Simulation summary

GGA-PBEsol predicts that orthorhombic IrNb5 (space group No. 65) (P = 12 GPa) has a theoretical band-gap energy of 0.00 eV. GGA-PBEsol gives hexagonal HgKRbSb (space group No. 187) an electronic density of states near the Fermi level (within about 0.2 eV) of 0.616 states/eV per atom. HSE predicts that trigonal Nb3KRb2O9 (space group No. 156) (P = 6 GPa) has a theoretical band-gap energy of 3.72 eV. GLLB-SC predicts that a two-dimensional crystal of InSiTe3 (-1.5% equibiaxial in-plane strain) (remark: doubtful) has a directional harmonic mean hole mass ⟨1/mh*⟩⁻¹ of 0.333 m_e. GGA-PBEsol gives orthorhombic Cu2Na4PSb (space group No. 38) (remark: doubtful) an εs of 17.8. PET-OMat-S (machine-learned potential) gives tetragonal Au5Mn3 (space group No. 123) a Hill shear modulus of 22.86 GPa, a Hill-averaged Young's modulus of 64.36 GPa, an elastic constant C11 of 119.8 GPa, an elastic constant C12 of 119.2 GPa, an elastic constant C13 of 101.2 GPa and an elastic constant C33 of 163.2 GPa. MACE-MPA-0 (machine-learned potential) gives Cu3Tl2SeS (space group R3m) (remark: without LO-TO splitting) a highest Γ-point phonon frequency of 323 cm⁻¹. r²SCAN predicts that tetragonal Al4V2Y (space group No. 139) has an electronic density of states near the Fermi level (within about 0.2 eV) of 0.551 states/eV per atom. r²SCAN gives Ag2SnSbSe4 (space group P2/m) a mean bond length between the Se site and its 6 nearest neighbours of 2.861 Å. r²SCAN gives triclinic InHg2AgSe2S2 (space group No. 1) a unit cell dimension a of 7.294 Å, a lattice parameter b of 7.320 Å, a lattice constant c of 8.540 Å, a D_calc of 6.498 g/cm³ and an average nearest-neighbor distance of 2.546 Å. r²SCAN predicts that W6PtRh (space group P4/mmm) (at 3 GPa) has an electronic density of states near the Fermi level (within about 0.2 eV) of 0.833 states/eV per atom. evGW@r²SCAN predicts that Cd4SSe2Te (space group Amm2) has a theoretical band-gap energy of 1.22 eV. PET-OMat-S (machine-learned potential) gives rhombohedral Ga7N6Sb (space group No. 160) an elastic constant C11 of 227.3 GPa, an elastic constant C12 of 83.22 GPa, an elastic constant C13 of 2.97 GPa, an elastic constant C33 of 32.85 GPa and an elastic constant C44 of -0.72 GPa. SevenNet-l3i5 (machine-learned potential) predicts that MnCu3 (space group Pm-3m) (remark: not the ground state) has a volume per atom of 12.6 Å^3/atom. DFT-LDA gives Sc5Ag4Sn (space group P4/mmm) (on the lattice of Sc5Ag4Al) (remark: doubtful: the average over energy may be far from the value at the Fermi level itself, and can even change the other way) an electronic density of states near the Fermi level (within about 0.2 eV) of 0.898 states/eV per atom. GGA-PBEsol predicts that orthorhombic Hg4Rh3Ru3Cr2 (space group No. 47) has a D_calc of 13.78 g/cm³, an average nearest-neighbor distance of 2.666 Å, a unit cell dimension a of 2.864 Å, a lattice parameter b of 5.789 Å, a lattice constant c of 11.04 Å and a mean bond length between the Hg site and its 14 nearest neighbours of 2.999 Å.